Calculated properties

compound	symmetry	case	functional	remark	result
cubic silicon (Si)	Fd3̄m	V replacing Si at the coherent twin interface with (111) twin plane, net charge +1 e	PBEsol on r²SCAN geometries	not checked against measurements; the charge may not stay on the guest; the cell has no gap, so the charge may not stay on the guest	segregation energy at the site closest to the fault plane (negative = bound) 0.030 eV; segregation energy at the lowest-energy site near the fault (negative = bound) 0.000 eV
reactant complex of the gas-phase oxidative addition Ir(C2H4)Cp + N2H4 → Ir(C2H4)(NH2)2Cp	-	2S+1 = 1	PBE0-D3(BJ)//ωB97X-D3(BJ)	not checked against measurements	ΔH_298 with respect to the isolated reactants -136.8 kJ mol⁻¹